{"compound": "Hf8C3N2", "space_group": "C2/m", "system": "neutral Hf vacancy (next to 3 C and 1 N), 26-atom cell, from the pure elements", "method": "HSE06", "remark": "doubtful: it includes the strain energy of another functional's geometry", "formation energy [eV]": 5.19}
{"compound": "Mg6GaO8", "space_group": "Fm-3m", "system": "neutral oxygen vacancy (5-fold site), pure-element reservoirs, 30-atom supercell", "method": "HSE06", "remark": "doubtful: it includes the strain energy of another functional's geometry", "formation energy [eV]": -1.06}
{"compound": "GaAl7P8", "space_group": "P3m1", "system": "neutral aluminum-on-gallium antisite defect, pure-element reservoirs, 64-atom supercell", "method": "r²SCAN+D3(BJ)", "formation energy [eV]": -0.43}
{"compound": "VSb2Se4", "space_group": "C2/m", "system": "neutral Sb vacancy (site 1 of 2), 28-atom cell, from the pure elements", "method": "r2SCAN", "remark": "doubtful: it includes the strain energy of another functional's geometry", "formation energy [eV]": 0.40}
{"compound": "Fe12B5Si", "space_group": "Immm", "system": "neutral iron vacancy (14-fold site), pure-element reservoirs, 36-atom supercell", "method": "r²SCAN+rVV10", "remark": "doubtful: it includes the strain energy of another functional's geometry", "formation energy [eV]": 1.77}
{"compound": "IrPd3", "space_group": "I4/mmm", "system": "neutral Pd-on-Ir antisite, 32-atom cell, Ir-rich", "method": "r2SCAN", "formation energy [eV]": -0.92}
{"compound": "Ge3Si", "space_group": "P-1", "system": "neutral germanium vacancy (site 3 of 6), 32-atom host supercell, Si-rich regime", "method": "r2SCAN", "remark": "doubtful", "formation energy [eV]": 2.64}
{"compound": "MgCdZnSe3", "space_group": "Cm", "system": "neutral zinc vacancy, pure-element reservoirs, 36-atom supercell", "method": "AM05", "remark": "doubtful: it includes the strain energy of another functional's geometry", "formation energy [eV]": 3.67}